## BiSb3Te2Se4, sheet
PET-OMAD-S (machine-learned potential) results
mixing energy relative to isostructural BiSb3Te6 and BiSb3Se6 sheets: 15.71 meV/atom

## BiSb3TeSe5, two-dimensional crystal
PBEsol+D3(BJ) results
remark: doubtful: it includes the strain energy of another functional's geometry
mixing energy relative to isostructural BiSb3Te6 and BiSb3Se6 sheets: 24.35 meV/atom